DFT results

Formula & Space group & Case & Theory & Result \\
\hline
ZnGeF$_{6}$ (zinc fluorogermanate) & P-31c, #163 & - & PET-MAD-S 1.6 (machine-learned potential) & shear modulus (Hill average) 36.17 GPa; Young's modulus (Hill average) 86.26 GPa; elastic constant C11 80.43 GPa; elastic constant C12 17.16 GPa; elastic constant C13 29.27 GPa; elastic constant C33 120.9 GPa \\
CCl2Se4 & Pna21 & - & PET-OMat-S+D3(BJ) (machine-learned potential) & shear modulus (Hill average) 3.40 GPa; Young's modulus (Hill average) 9.35 GPa; Poisson's ratio (Hill average) 0.374 \\
In$_{3}$Al$_{5}$As$_{3}$Sb$_{5}$ & R3m, #160 & in the Ga$_{3}$Al$_{5}$As$_{3}$Sb$_{5}$ lattice & DFT-r2SCAN & shear modulus (Hill average) 30.62 GPa; Young's modulus (Hill average) 81.15 GPa; elastic constant C11 123.2 GPa; elastic constant C12 55.04 GPa; elastic constant C13 50.70 GPa \\
RhCo$_{3}$P & Pm-3m, #221 & - & PET-OMat-S (machine-learned potential) & shear modulus (Hill average) 29.97 GPa; Young's modulus (Hill average) 83.82 GPa; elastic constant C11 327.7 GPa; elastic constant C12 41.98 GPa; elastic constant C44 1.24 GPa; Poisson's ratio (Hill average) 0.398 \\
ZnNiPd$_{6}$ & P4/mmm, #123 & - & MACE-MPA-0 (machine-learned potential) & shear modulus (Hill average) 51.84 GPa; Young's modulus (Hill average) 139.6 GPa; elastic constant C11 189.2 GPa; elastic constant C12 131.8 GPa; elastic constant C13 134.0 GPa; elastic constant C33 184.1 GPa \\
Ga4SnSb2Se & I-42m & - & DFT-PBEsol & shear modulus (Hill average) 27.88 GPa; Young's modulus (Hill average) 70.40 GPa; elastic constant C11 75.08 GPa; elastic constant C12 37.92 GPa; elastic constant C13 36.11 GPa; elastic constant C33 74.57 GPa \\
NaCuI6 & P-1 & on the lattice of NaAuI6 & DFT-r2SCAN & shear modulus (Hill average) 3.28 GPa; Young's modulus (Hill average) 8.16 GPa; Poisson's ratio (Hill average) 0.245; longitudinal speed of sound in a polycrystal 1.577 km/s; transverse speed of sound in a polycrystal 0.917 km/s \\
CaO$_{8}$SrY$_{4}$ & No. 216 & - & MACE-MPA-0 (machine-learned potential) & shear modulus (Hill average) 42.86 GPa; Young's modulus (Hill average) 113.5 GPa; elastic constant C11 145.5 GPa; elastic constant C12 88.36 GPa; elastic constant C44 56.27 GPa; Poisson's ratio (Hill average) 0.324 \\